DFT results

## hydroxylated monoclinic ZrO2(-111), with 4.5 bridging OH per nm², C atom (bonded to 2 H and 2 C; one of 2 alike) of intact adsorbed BuSH, coverage 0.75 per nm²
r²SCAN on r²SCAN+rVV10 geometries results
remark: at best metastable, as a reacted form is lower; a bond of the surface opens
ground-state QTAIM charge of C: 0.03 e
final-state partial charge on C from Bader analysis, including the charge of the core hole: -1.08 e
increase in the adsorbate's Bader electron population with the core hole (an overestimate of the charge transfer): 0.11
peak-to-peak variation of the initial-state carbon 1s shift among like atoms: 0.10 eV

## β-Si3N4(0001) surface with 6.0 F and 6.0 NH per nm², C atom (bonded to 3 H and C; 1.6 Å above the adsorbate-free surface's top heavy atom) of intact adsorbed AlEt3, adsorbed at an areal density of 0.67/nm²
r²SCAN on r²SCAN+rVV10 geometries results
remark: at best metastable, as a reacted form is lower
ground-state QTAIM charge of C: 0.02 e
final-state partial charge on C from Bader analysis, including the charge of the core hole: -1.10 e
increase in the adsorbate's Bader electron population with the core hole (an overestimate of the charge transfer): 0.06

## (101) face of alpha-cristobalite SiO2 with 2.4 O-bound trimethylsilyl groups and 2.4 OH groups per square nanometre, C atom (in a molecule with no bond to the surface; bonded to 2 O and C) of intact adsorbed CF3COOH, adsorbed at an areal density of 0.61/nm²
r²SCAN on r²SCAN+rVV10 geometries results
remark: one of several forms of this termination; at best metastable, as a reacted form is lower
ground-state QTAIM charge of C: 1.76 e

## adsorbate-free Co (0001) facet, C atom (in CO; bonded to O, and to 3 Co of the surface) of the adsorbed product of the step Mo(CO)6 → Mo(CO)5* + CO*, adsorbed at an areal density of 1.19/nm²
r²SCAN on r²SCAN+rVV10 geometries results
remark: the product may have lower forms
ground-state QTAIM charge of C: 0.59 e
final-state partial charge on C from Bader analysis, including the charge of the core hole: -0.07 e
m_spin at the C site (ground state): -0.05 Bohr magnetons
local spin moment ms(C) with the core hole present: -0.14 Bohr magnetons
increase in the adsorbate's Bader electron population with the core hole (an overestimate of the charge transfer): 1.13

## hydroxylated monoclinic HfO2 (-111) facet with 2.3 terminal OH and 2.3 μ-OH groups per nm², C atom (in C8H10O2Ru; bonded to 2 H, C and Ru; one of 2 alike) of the adsorbed product of the step Ru(dmbd)(CO)3 → Ru(dmbd)(CO)2* + CO (dmbd = 2,3-dimethylbutadiene), adsorbed at an areal density of 0.76/nm²
r²SCAN on r²SCAN+rVV10 geometries results
remark: the product may have lower forms
ground-state QTAIM charge of C: -0.22 e
final-state partial charge on C from Bader analysis, including the charge of the core hole: -1.21 e
increase in the adsorbate's Bader electron population with the core hole (an overestimate of the charge transfer): 0.11
peak-to-peak variation of the initial-state carbon 1s shift among like atoms: 0.22 eV

## non-crystalline Al2O3 carrying 7.2 OH per nm² of surface, C atom (bonded to 3 H and C; one of 12 alike) of intact adsorbed Hf(OtBu)4, adsorbed at an areal density of 0.45/nm²
r²SCAN on r²SCAN+rVV10 geometries results
remark: one small patch, and a learned potential made the glass; the surface is metastable, as it has a lower form; partly dissociated, with a bond stretched by over 18%; a bond of the surface opens
ground-state QTAIM charge of C: 0.02 e
final-state partial charge on C from Bader analysis, including the charge of the core hole: -1.10 e
increase in the adsorbate's Bader electron population with the core hole (an overestimate of the charge transfer): 0.06
peak-to-peak variation of the initial-state carbon 1s shift among like atoms: 0.89 eV

## bare cubic TaN(100), distorted, C atom (bonded to 3 H and S) of intact adsorbed MeSH, coverage 0.65 per nm²
r²SCAN on r²SCAN+rVV10 geometries results
remark: the thin slab distorts; the surface is metastable, as it has a lower form
ground-state QTAIM charge of C: -0.09 e
final-state partial charge on C from Bader analysis, including the charge of the core hole: -1.14 e
increase in the adsorbate's Bader electron population with the core hole (an overestimate of the charge transfer): 0.77

## hydroxylated anatase TiO2(001) slab with 4.7 terminally bound OH per nm² of surface, C atom (bonded to 2 H, C and Si) of intact adsorbed Si(nPr)(OMe)3, adsorbed at an areal density of 0.78/nm²
r²SCAN on r²SCAN+rVV10 geometries results
remark: the real surface's full reconstruction is left out
ground-state QTAIM charge of C: -0.65 e
final-state partial charge on C from Bader analysis, including the charge of the core hole: -1.34 e
increase in the adsorbate's Bader electron population with the core hole (an overestimate of the charge transfer): 0.16

## bare In0.5Ga0.5As(110), C atom (bonded to 3 H and C) of intact adsorbed acetic acid, coverage 0.69 per nm²
r²SCAN on r²SCAN+rVV10 geometries results
remark: the alloy is an ordered stand-in
ground-state QTAIM charge of C: -0.03 e
final-state partial charge on C from Bader analysis, including the charge of the core hole: -1.14 e
increase in the adsorbate's Bader electron population with the core hole (an overestimate of the charge transfer): 0.19

## p(2×2) asymmetric-dimer reconstruction of clean Si(100), C atom (bonded to 3 H and C; one of 4 alike) of intact adsorbed Zr(NEtMe)4, adsorbed at an areal density of 0.42/nm²
r²SCAN on r²SCAN+rVV10 geometries results
remark: partly dissociated, with a bond stretched by over 18%
ground-state QTAIM charge of C: -0.02 e
final-state partial charge on C from Bader analysis, including the charge of the core hole: -1.12 e
increase in the adsorbate's Bader electron population with the core hole (an overestimate of the charge transfer): 0.21
peak-to-peak variation of the initial-state carbon 1s shift among like atoms: 0.23 eV

## bare W(110), C atom (bonded to H, 2 C and Ru; one of 4 alike) of intact adsorbed RuCp2, coverage 0.88 per nm²
r²SCAN on r²SCAN+rVV10 geometries results
remark: partly dissociated, with a bond stretched by over 18%
ground-state QTAIM charge of C: -0.12 e
final-state partial charge on C from Bader analysis, including the charge of the core hole: -1.25 e
increase in the adsorbate's Bader electron population with the core hole (an overestimate of the charge transfer): 0.77
peak-to-peak variation of the initial-state carbon 1s shift among like atoms: 0.17 eV

## 0.25 ML O(hcp)/Ru(0001)-(2×2), C atom (bonded to 3 H and C; one of 8 alike) of intact adsorbed Hf(NEt2)4, adsorbed at an areal density of 0.57/nm²
r²SCAN on r²SCAN+rVV10 geometries results
remark: the hole is probably overscreened in this small cell; a charge-transfer final state, so the main line may lie higher
final-state partial charge on C from Bader analysis, including the charge of the core hole: -1.07 e
increase in the adsorbate's Bader electron population with the core hole (an overestimate of the charge transfer): 0.52

## cubic Ir [Fm-3m, #225], (111) cleavage with C occupying interstitial sites on the fracture plane, 1 C per 4 primitive in-plane unit cells (planar density 3.91 × 10¹⁴ cm⁻²), electrically neutral cell, cleaved between layers initially 2.22 Å apart, C on the relaxed fracture surface
r2SCAN meta-GGA results
C Bader charge: -0.43 e
nearest C–Ir separation: 1.938 Å
vertical position of C with respect to the outermost host atom (positive outward): 1.07 Å

## H-terminated Ge(100)-(2×1) (one H per dimer atom), C atom (in CH3; bonded to 3 H, and to Ge of the surface) of reacted InMe3 (split into C2H6In (on Ge) and CH3 (on Ge)), adsorbed at an areal density of 0.78/nm²
r²SCAN on r²SCAN+rVV10 geometries results
remark: other products may be lower
ground-state QTAIM charge of C: -0.43 e
final-state partial charge on C from Bader analysis, including the charge of the core hole: -1.25 e
increase in the adsorbate's Bader electron population with the core hole (an overestimate of the charge transfer): 0.44

## bare Au(111), C atom (in C3H9Si; bonded to 3 H and Si; one of 3 alike) of the adsorbed product of the step SiMe3(NMe2) → SiMe3* + NMe2*, coverage 0.86 per nm²
r²SCAN on r²SCAN+rVV10 geometries results
remark: the real surface's full reconstruction is left out; the product may have lower forms
ground-state QTAIM charge of C: -0.73 e
final-state partial charge on C from Bader analysis, including the charge of the core hole: -1.41 e
increase in the adsorbate's Bader electron population with the core hole (an overestimate of the charge transfer): 0.58

## adsorbate-free Cu (111) facet, C atom (bonded to 2 C and Si) of intact adsorbed SiPh(OMe)3, adsorbed at an areal density of 0.67/nm²
r²SCAN on r²SCAN+rVV10 geometries results
ground-state QTAIM charge of C: -0.71 e
final-state partial charge on C from Bader analysis, including the charge of the core hole: -1.58 e
increase in the adsorbate's Bader electron population with the core hole (an overestimate of the charge transfer): 0.79

## pristine InAs (110) facet, C atom (in CH3O; bonded to 3 H and O) of the adsorbed product of the step MeOH → OMe* + H* (MeOH dissociates at a bond to H), adsorbed at an areal density of 0.64/nm²
r²SCAN on r²SCAN+rVV10 geometries results
remark: the product may have lower forms
ground-state QTAIM charge of C: 0.61 e
final-state partial charge on C from Bader analysis, including the charge of the core hole: -0.55 e
increase in the adsorbate's Bader electron population with the core hole (an overestimate of the charge transfer): 0.20

## (0001) face of hexagonal-phase La2O3 after hydroxylation, with OH at an areal density of 10.0 nm⁻², C atom (in C3H9Si; bonded to 3 H and Si; one of 3 alike) of reacted SiMe3Cl (split into C3H9Si (on O) and Cl (on La)), adsorbed at an areal density of 0.83/nm²
r²SCAN on r²SCAN+rVV10 geometries results
remark: one of several forms of this termination; the surface is metastable, as it has a lower form; other products may be lower
ground-state QTAIM charge of C: -0.75 e
peak-to-peak variation of the initial-state carbon 1s shift among like atoms: 0.26 eV

## adsorbate-free Rh (111) facet, C atom (in CH3; bonded to 3 H, and to Rh of the surface) of the adsorbed product of the step SiMe3* → SiMe2* + Me* (earlier: SiMe3(NMe2) dissociates at its bond to NMe2), adsorbed at an areal density of 1.01/nm²
r²SCAN on r²SCAN+rVV10 geometries results
remark: the product may have lower forms
ground-state QTAIM charge of C: -0.19 e
final-state partial charge on C from Bader analysis, including the charge of the core hole: -1.10 e
increase in the adsorbate's Bader electron population with the core hole (an overestimate of the charge transfer): 0.78

## zinc-blende AlAs [F-43m], C on As's site next to interstitial H, charge -2, atom: C with 4 Al at 1.97 to 2.02 Å, part of the defect
r2SCAN meta-GGA results
C Bader charge q (ground state): -2.76 e

## 4H-SiC [P63mc, #186], Co substituting for Si (Co(Si)), 4H phase, q = +1, Si lattice site with 4 Si–C distances of 1.89–1.90 Å
r2SCAN meta-GGA results
avg. Bader charge (4 C sites, 1.9 Å from defect center): -2.12 e
avg. Bader charge (11 Si sites, 3.1 Å from defect center): 2.72 e
avg. Bader charge (2 C sites, 4.7 Å from defect center): -2.70 e

## hydroxylated w-ZnO(0001) with a bridging OH coverage of 5.6 nm⁻², C atom (in C8H21N2Sn; bonded to 3 H and C; one of 3 alike) of the adsorbed product of the step O-H* + Sn(tBu)(NMe2)3 → O-Sn(tBu)(NMe2)2* + HNMe2, adsorbed at an areal density of 0.92/nm²
r²SCAN on r²SCAN+rVV10 geometries results
remark: the slab has an unscreened polarization field; the product may have lower forms
ground-state QTAIM charge of C: -0.01 e
final-state partial charge on C from Bader analysis, including the charge of the core hole: -1.12 e
increase in the adsorbate's Bader electron population with the core hole (an overestimate of the charge transfer): 0.19

## adsorbate-free Mo (110) facet, C atom (bonded to 3 H and Si; one of 3 alike) of intact adsorbed SiMe3F, adsorbed at an areal density of 0.89/nm²
r²SCAN on r²SCAN+rVV10 geometries results
remark: at best metastable, as a reacted form is lower; the hole is probably overscreened in this small cell
final-state partial charge on C from Bader analysis, including the charge of the core hole: -1.47 e
increase in the adsorbate's Bader electron population with the core hole (an overestimate of the charge transfer): 0.30

## bare C54-TiSi2(001), C atom (bonded to H, C and 2 Co, and to Ti of the surface) of intact adsorbed dicobalt hexacarbonyl tert-butylacetylene, coverage 0.64 per nm²
r²SCAN on r²SCAN+rVV10 geometries results
remark: the thin slab distorts; the surface is metastable, as it has a lower form; partly dissociated, with a bond stretched by over 18%
ground-state QTAIM charge of C: -0.82 e
final-state partial charge on C from Bader analysis, including the charge of the core hole: -1.43 e
increase in the adsorbate's Bader electron population with the core hole (an overestimate of the charge transfer): 0.87